DFT results

1. Ca3SrSiN4 [I4_1/a, no. 88]: HSE calculated band-gap energy 2.4 eV
2. Fe13Sn2 [P-1], (010) surface: r²SCAN specific surface energy 1.7 J/m²